Q: What does r²SCAN+rVV10 give for the band of the symmetric C-H stretch of CH3 bonded to Ga (2 modes per cell) at the reacting site after the step GaMe3 → GaMe2* + Me* on Ir(111) with no preadsorbed species (simulation cell of 1.0 nm²) (remark: such values missed their lab check in r2SCAN+rVV10; the product may have lower forms)?
A: The harmonic wavenumber (intensity-weighted mean) is 3006 cm-1, the anharmonic wavenumber (Morse estimate) is 2876 cm-1 and the harmonic wavenumber with D in place of H is 2152 cm-1.

Task: estimate the DFT-HSE06 result for the Ti-N pair (TiSi–NC) in 4H-carborundum (minimum-energy configuration at every charge state) (remark: not checked against measurements).
Answer: relaxation volume (charge 0) 4.1 Å³, slope of the formation energy with tensile biaxial strain in the (001) plane (charge 0) -178 meV/%, slope of the formation energy with tensile strain under uniaxial stress along [100] (charge 0, minimum over orientations) -78 meV/% and slope of the formation energy with tensile strain under uniaxial stress along [100] (charge 0, maximum over orientations) -56 meV/%

Q: What does r²SCAN+rVV10 give for the ligand transfer O* + COCl2 → O-COCl* + Cl*, which hands Cl to a top Mg atom (originally bonded to 5 O) on bare (100) facet of MgO (cell area 1.41 nm²) (remark: not checked against measurements)?
A: The adsorption energy before reaction (negative if bound) is -0.52 eV and the reaction energy (from the separated reactants to the product) is -1.54 eV.

Task: estimate the DFT-r2SCAN result for a Cl-on-Se substitution (ClSe) in 2H-tungsten(IV) selenide (space group P63/mmc) (2H polytype, at the measured lattice, charge +1, C3v symmetry, atom: the defect's Cl, with 3 W as neighbours).
Answer: single-atom (Einstein) wavenumber (stiffest axis, with all other atoms held) 283 cm-1, single-atom (Einstein) wavenumber (middle axis, with all other atoms held) 274 cm-1 and single-atom (Einstein) wavenumber (softest axis, with all other atoms held) 270 cm-1

Q: What does LAK on r²SCAN geometries give for an O atom (bonded to 2 Ga and 1 Zn; 2.16 Å from the defect) at interstitial H (charge -1; as a hydroxyl; nearest metals Ga at 2.5 Å, Ga at 2.7 Å, In at 2.7 Å, In at 2.7 Å and Zn at 2.8 Å) in amorphous In-Ga-Zn-O (In:Ga:Zn = 1:4:1) (remark: such values missed their lab check; a learned potential made the glass; metals trap two of the electrons, and in HSE06 such forms are almost never as stable as charge +1; includes a lasting rearrangement of the glass)?
A: The quadrupole coupling C_Q of ¹⁷O is 4.77 MHz.

Q: What does optB88-vdW//rev-vdW-DF2 give for the splitting of surface-bound Al(CH3)2Cl into adsorbed Al(CH3)2 and one chlorine adatom on the aluminum-terminated (110) face of Al3Ti precovered with 8.6 bromine atoms per square nanometer (A = 1.4 nm²) (remark: the same calculation in rev-vdW-DF2 missed its lab check on clean surfaces' barriers; the surface itself rearranges; the layer rearranges into a lower form than its reference; the layer has a lower arrangement that the search missed; counts from the reactant's rearranged layer; the top may be too high, as its layer is in a higher form than the reactant's; may include a further rebuilding of the surface)?
A: The activation barrier from the adsorbed reactant is 1.43 eV.

Q: What does DFT-r2SCAN give for grain boundary diffusion of C in bcc W along the Σ5(210)[001] symmetric tilt boundary (remark: this method missed its lab check)?
A: The energy of the substitutional C above the most stable state of C there is 0.26 eV and the energy of the interstitial C above the most stable state of C there is 0.00 eV.

Task: estimate the rev-vdW-DF2 result for the elementary step Rh(CH2CHCH2)(CO)2* → Rh(CO)2* + CH2CHCH2* on RhAl(110) (Al/Rh termination) precovered with 7.9 H per nm² (A = 1.01 nm²) (remark: the surface itself rearranges; the layer rearranges into a higher form than its reference, and a lower one may exist).
Answer: Rh-C distance in the transition state (breaking bond) 3.56 Å, magnitude of the transition state's imaginary frequency (rigid slab) 90 cm-1, net Bader charge on the adsorbate in the transition state -1.39 e and zero-point correction to the forward barrier -0.09 eV

Q: What does G0W0@ωB97X-D3(BJ)//ωB97X-D3(BJ) give for gaseous PMe2(NiPr2) (name: (diisopropylamino)dimethylphosphine)?
A: The binding energy of occupied level 13 (counted from the highest, with levels of like energy grouped) is 15.7 eV, the binding energy of occupied level 14 (counted from the highest, with levels of like energy grouped) is 16.3 eV, the binding energy of occupied level 15 (counted from the highest, with levels of like energy grouped) is 17.1 eV, the binding energy of occupied level 16 (counted from the highest, with levels of like energy grouped) is 19.2 eV and the binding energy of occupied level 17 (counted from the highest, with levels of like energy grouped) is 19.8 eV.

Q: What does rev-vdW-DF2//r²SCAN+rVV10 give for GeH4 on aminated monoclinic-phase HfO2(001), 3.8 μ₂-NH2 and 3.8 μ₂-OH per nm² (adsorbed as the whole molecule, 0.95 per square nanometre) (remark: not checked against measurements; the surface is metastable, as it has a lower form)?
A: The adsorption energy (negative if bound) is -0.26 eV.

Task: estimate the HSE06 on r²SCAN+rVV10 geometries result for ZrO2 in the antipolar Pbca phase with Sc substituting on 6.25% of cation sites and O-site vacancies on 1.56% (compensating) plus 3.12% (uncompensated) of O sites (zero external stress, random alloy modelled by one Zr30Sc2O61 SQS) (remark: not checked against measurements).
Answer: energy relative to the polar Pca21 phase -2.6 meV per formula unit

Q: What does DFT-r2SCAN give for an In atom (neighbours O at 2.14, 2.17, 2.24, 2.26 and 2.28 Å; H at 1.83 Å; nearest metal Ga at 3.01 Å; 1.83 Å from the defect) at an O vacancy holding one H (charge 0; as H on metal; the missing O was bonded to 3 In; nearest metals In at 2.0 Å, In at 2.1 Å, In at 2.1 Å, Ga at 3.5 Å and In at 3.8 Å) in amorphous In-Ga-Zn-O (In:Ga:Zn = 3:1:1) (remark: not checked against measurements; a learned potential made the glass; it may ionize in a larger cell; this method's Ga and In couplings were 30 to 70% too small in two measured radicals; the isotropic part lacks core polarization; this form is never the stable one in HSE06)?
A: The isotropic ¹¹⁵In hyperfine coupling is 144 MHz, the principal ¹¹⁵In hyperfine value (smallest in size) is 133 MHz, the principal ¹¹⁵In hyperfine value (middle in size) is 135 MHz and the principal ¹¹⁵In hyperfine value (largest in size) is 163 MHz.

Task: estimate the PBEsol ΔSCF on r²SCAN+rVV10 geometries result for an Al atom (bonded to 2 C and Cl, and to O of the surface) of intact adsorbed AlMe2Cl on siloxane-bridged α-quartz SiO2(0001), bare (0.70 nm⁻² coverage) (remark: its lab check passed, but had no case like this; its calibration, in a metal, may not carry over).
Answer: core-level Al 2p3/2 binding energy (from the vacuum level of the adsorbate-free surface, calibrated to one measured line) 78.89 eV

Q: What does r²SCAN ΔSCF on HSE06 geometries give for an O atom (bonded to 1 O at 1.45 Å and 2 Zn at 1.99 to 2.04 Å; bonded to the added O; 2.5 Å into the amorphous InGaZnO4 from the interface) at interstitial O (charge 0; 1.7 Å into the amorphous InGaZnO4 from the interface) in a stack of a-SiO2-coated a-InGaZnO4 (remark: atoms' shifts narrowly missed their lab check; one small model of the interface)?
A: The core-level O 1s binding-energy shift (relative to the mean line inside the amorphous InGaZnO4 without the defect) is 1.70 eV.

Q: What does DD-RSH-CAM give for a W-on-Cd substitution (WCd) in wurtzite cadmium(II) selenide (space group P63mc) (remark: unreliable, as a larger cell changes the relaxation energy greatly)?
A: The relaxation energy (hole capture at charge +1) is 0.45 eV.

Task: estimate the HSE06 ΔSCF on r²SCAN+rVV10 geometries result for a C atom (in a molecule with no bond to the surface; bonded to 3 H and N; one of 6 alike) of intact adsorbed HfCp(NMe2)3 on (0001) surface of β-Si3N4 with NH2 and NH coverages of 6.0 and 6.0 nm⁻² (0.67 nm⁻² coverage) (remark: its lab check passed, but had no case like this).
Answer: core-level C 1s binding energy (from the vacuum level of the adsorbate-free surface, calibrated to one measured line) 290.17 eV

Q: What does DFT-r2SCAN give for an O atom (bonded to 3 In and 1 Ga at 2.06 to 2.34 Å) in amorphous In-Ga mixed oxide with a molar In-to-Ga ratio of 2:1 (sample 5, generated by quenching, no defect introduced) (remark: such values missed their lab check; a learned potential made the glass)?
A: The quadrupole coupling C_Q of ¹⁷O is 1.63 MHz and the field-gradient asymmetry η is 0.55.

Task: estimate the r²SCAN on PBEsol geometries result for 1/2⟨110⟩ edge dislocation with an C interstitial in Ag (metallic silver) (space group Fm-3m) (b = 1/2⟨110⟩, ξ ∥ ⟨112⟩, (111) glide plane, defect repeated periodically every 9.9 Å along the line) (remark: this method missed its lab check).
Answer: binding energy to the dislocation (positive if they attract) 0.29 eV

Task: estimate the DFT (LDA) result for wurtzite GaN with As on 4.17% of the anion sites (stress-free, Ga48N46As2 cell, lowest unconstrained path found for polarization reversal in 48 formula units) (remark: not checked against measurements).
Answer: switching barrier 116.7 meV per formula unit

Task: estimate the RPBE at r²SCAN's lattice result for the O-O pair (OP–OP) in cubic gallium monophosphide (charge state -2, C1 symmetry) (remark: the cell may be too small).
Answer: bond length O-Ga (the shortest at the defect, 64-site cell, one k-point) 1.885 Å and mean distance from O to 3 Ga neighbours (for the defect's O with the longer distance to its nearest Ga, 64-site cell, one k-point) 1.994 Å

Task: estimate the r²SCAN+rVV10//rev-vdW-DF2 result for CH3O adsorbed on Al/Cu-terminated η2-CuAl(001) (axes b < c < a) (remark: the same calculation in rev-vdW-DF2 missed its lab check).
Answer: formation energy (against CH4(g), H2O(g) and H2(g)) -0.27 eV

Task: estimate the r²SCAN on r²SCAN+rVV10 geometries result for a surface Rh atom (bonded to 9 Rh, and to Cl and Ti of the adsorbate; 0.1 Å above the adsorbate-free surface's top heavy atom; one of 2 alike) beside the adsorbed product of the step TiCl3* → TiCl2* + Cl* (earlier: TiCl4 dissociates at its bond to Cl) on bare (111)-oriented rhodium surface (1.01 nm⁻² coverage) (remark: the product may have lower forms).
Answer: Bader charge of Rh (ground state) 0.04 e and Bader charge of Rh (with the core hole, counting its charge) -0.08 e

Q: What does DFT-r2SCAN give for an O atom (bonded to 2 In, 1 Ga and 1 Zn at 1.95 to 2.28 Å) in amorphous In-Ga-Zn-O (In:Ga:Zn = 3:2:1) (sample 3, generated by quenching, no defect introduced) (remark: such values missed their lab check; a learned potential made the glass)?
A: The quadrupole coupling C_Q of ¹⁷O is 1.43 MHz and the field-gradient asymmetry η is 0.34.

Q: What does B2GP-PLYP-D3(BJ)//ωB97X-D3(BJ) give for the gas-phase ion-pair formation e⁻ + BMe2(acac) → BMe2⁺ + acac⁻ + e⁻ (acac: acetylacetonato) (remark: not checked against measurements)?
A: The thermochemical threshold energy at 0 K is 8.83 eV.